[DFT-LDA] Ta5NbC3 [Cm] (remark: doubtful: it includes the strain energy of another functional's geometry): energy of mixing from Nb2C and Ta2C in the P-31m structure = -0.623 meV/atom